Simulation summary

We ran DD-PBE0 on HSE06 geometries on gold substituting for indium in cubic indium sesquioxide (charge +1, spin 1/2, on the In site with 6 O at a mean 2.18 Å, about Ci symmetry, nucleus: In with 6 O at 2.12 to 2.27 Å, 3.38 Å from the atom with the most spin, mean of 2 alike) (remark: this charge is never the stable one; the sign means little, as η is near 1) and found that its CQ(¹¹⁵In) is 83.6 MHz. We ran PBEsol on HSE06 geometries on technetium substituting for gallium in indium gallium zinc oxide (P2/m) (Ga and Zn ordered in rows, charge +1, spin 3/2, about Cs symmetry, nucleus: In with 6 O at 2.15 to 2.32 Å, 3.72 Å from the atom with the most spin) and found that its CQ(¹¹⁵In) is 226 MHz and its local spin population from Voronoi analysis is 0.006 electrons.